We ran DFT (r2SCAN) on CuMgAlSe3 (Cm) and found that its atomic volume is 23.1 A^3/atom.
When rhombohedral HfSi4C5 (#160) is calculated with DFT (r2SCAN), the cell length a is 3.168 angstrom, the cell parameter along the c axis is 39.35 angstrom, the density ρ is 5.111 g/cm3 and the average nearest-neighbor distance is 1.911 angstrom.
When tetragonal CoAg6Al intermetallic (#123) is calculated with PBEsol+DMFT (remark: not the ground state), the largest lasting magnetic moment of any d shell in the paramagnetic regime is 1.880 μB and the largest instantaneous d-shell moment m_inst is 1.960 μB.
We ran DFT (r2SCAN) on monoclinic Pb7SnS6Se2 (#12) ((100)-plane biaxial strain: -1.5%, cell clamped out of plane) and found that its theoretical smallest direct gap is 0.384 eV.
When tetragonal Gd2S2Te (#139) is calculated with PBEsol+SOC, the magnetic moment is 2.78 μB/atom.
We ran PET-OMat-S (machine-learned potential) on Sc2MnNi (P4/mmm) (remark: without LO-TO splitting) and found that its highest Γ-point phonon frequency is 229 cm^-1.
We ran hybrid DFT (HSE06) on hexagonal scandium gallium carbide (ScGa3C3) (#194) and found that its ΔEf is 0.00 eV atom⁻¹.
We ran MS1 on TiRuRhTl (F-43m) (on the lattice of TiRuRhAl) and found that its density of states within about 0.2 eV of the Fermi energy is 0.149 states/eV per atom.
We ran hybrid DFT (HSE06) on YRuPO (P4/nmm) (-1% biaxial strain in the (001) plane) and found that its density of states within about 0.2 eV of the Fermi energy is 0.182 states/eV per atom.
When LuCu4 (I4/m) (on the lattice of LuAg4) is calculated with HSE03, the theoretical energy gap is 0.00 eV.
We ran MVS on orthorhombic scandium oxychloride (#59) and found that its hole effective mass mh* harmonically averaged over directions is 0.936 m0.
When Ti6NiBi2 (P-62m) is calculated with PET-OMat-S (machine-learned potential), the lowest zone-center optical phonon frequency (negative if imaginary) is 72.17 cm^-1.